r²SCAN+rVV10 gives the Wulff shape of non-polar orthorhombic (Pbcn) Hf0.5Zr0.5O2 (with water at a chemical potential of -1.5 eV from a free molecule's energy at 0 K, built from the faces (001), (010), (011), (100), (101), (110), (111)) (remark: not checked against measurements) an area share of the (101) faces of 0.0 %. r²SCAN+rVV10 gives the Wulff shape of polar orthorhombic (Pca21) HfO2 (polar axis c, with water at a chemical potential of -1.5 eV from a free molecule's energy at 0 K, built from the faces (001), (010), (011), (100), (101), (110), (111)) (remark: not checked against measurements) an area share of the (101) faces of 8 %.